amorphous InGaZn4O7 capped with amorphous HfO2, Ga atom (bonded to 5 O at 1.84 to 2.26 Å; 1.8 Å into the amorphous InGaZn4O7 from the interface) in a stack by r²SCAN ΔSCF on HSE06 geometries (remark: atoms' shifts narrowly missed their lab check; one small model of the interface) => core-level Ga 2p binding-energy shift (relative to the mean line inside the amorphous InGaZn4O7) -0.44 eV
a-In-Ga-O (cation ratio In:Ga = 1:5), Ga atom (neighbours O at 1.95, 1.96, 1.98 and 1.99 Å; H at 1.72 Å; nearest metal Ga at 3.00 Å; 1.72 Å from the defect) at an O vacancy holding one H (charge +1; as H on metal; the missing O was bonded to 3 Ga; nearest metals Ga at 1.9 Å, Ga at 2.1 Å, Ga at 2.3 Å, In at 3.0 Å and Ga at 3.4 Å) by LAK ΔSCF on r²SCAN geometries (remark: not checked against measurements; a learned potential made the glass; without the cell's charged background, about 0.2 eV higher per unit of positive charge) => core-level Ga 2p binding-energy shift (relative to its element's mean in the defect-free film) 0.53 eV
amorphous Ga2O3 (a-Ga2O3), Ga atom (neighbours O at 1.87, 1.89, 2.01 and 2.04 Å; H at 1.65 Å; nearest metal Ga at 2.79 Å; 1.65 Å from the defect) at an O vacancy holding one H (charge +1; as H on metal; the missing O was bonded to 3 Ga; nearest metals Ga at 1.8 Å, Ga at 2.0 Å, Ga at 2.9 Å, Ga at 3.0 Å and Ga at 3.4 Å) by LAK ΔSCF on r²SCAN geometries (remark: not checked against measurements; a learned potential made the glass; without the cell's charged background, about 0.2 eV higher per unit of positive charge) => core-level Ga 2p binding-energy shift (relative to its element's mean in the defect-free film) 0.08 eV
InGaZnO4 (IGZO) (P2/m, no. 10), Mg–Ga complex (MgZn–GaZn), Ga and Zn ordered in rows, charge +1, atom: Ga with 5 O at 1.86 to 2.25 Å, part of the defect by PBEsol ΔSCF on r²SCAN geometries (remark: such values missed their lab check, which had only other elements) => core-level Ga 2p binding-energy shift (relative to the perfect crystal) 0.59 eV